When the reaction Si3H8(g) → Si2H5* + SiH3* (dissociative adsorption; the two halves go to facing atoms of two dimer rows) at whichever two nearby dimer atoms give the lowest path (bare Si and bare Si) on clean Si(001)-2×1 (2.36 nm² cell) is calculated with rev-vdW-DF2//r2SCAN+rVV10 (remark: not checked against measurements), the reactant adsorption energy (negative if bound) is -0.78 eV and the reaction energy at the most stable site found, from separated reactants to product is -2.60 eV.